{"formula": "LaCu2P2", "sg": "P-3m1", "case": "(10-11) surface, 12.1 Å film", "xc": "rMS-RPBEl", "E_vac − EF [eV]": 3.8}